First-principles data

When the Au-Pd-In compound Au2PdIn [P4/mmm] (-1% biaxial strain in the (001) plane) is calculated with PET-MAD-S 1.6 (machine-learned potential), the minimum optical phonon frequency ω_min at the Γ point (imaginary modes negative) is 63.30 1/cm.
When As2Ba2CSc2 [P-6m2] is calculated with SevenNet-l3i5 (machine-learned potential), the cell volume per atom is 26.9 Å³/atom.